{"formula": "{Lu12}[Al4Ga4](Al8Ga4)O48:Ce", "xc": "ΔSCF with PBEsol", "emitted photon energy [eV]": 2.635}
{"formula": "{Ca11Y1}[Al4Sc3Mg1](Si9Ge3)O48:Ce", "xc": "ΔSCF with PBEsol", "emitted photon energy [eV]": 2.497}